Compound & Symmetry & Case & Functional & Result \\
\hline
grossite (CA2) & - & temperature: 300 & Boltzmann equation in PBEsol & mean lattice thermal conductivity at 300 K by the Boltzmann equation in PBEsol 5.61 W/(m K); lattice thermal conductivity in its worst direction at 300 K by the Boltzmann equation in PBEsol 4.20 W/(m K); ratio of the best direction's lattice thermal conductivity to the worst's at 300 K by the Boltzmann equation in PBEsol 1.79; mean width of the phonons, as a share of their frequency, at 300 K by the Boltzmann equation in PBEsol 2.16 %; share of the lattice thermal conductivity that is tunnelling between modes at 300 K by the Boltzmann equation in PBEsol 13.76 % \\
K2Zn6O7 & P4_2/mnm, no. 136 & - & hybrid DFT (HSE06) & calculated band gap 2.54 eV \\
CaTa4O11 & P6322 & - & r2SCAN+rVV10 & shear modulus 63 GPa; Young's modulus 170 GPa \\
Mg2Ge3O8 & P63mc & - & DFT (r2SCAN) & energy of formation -2.17 eV/atom \\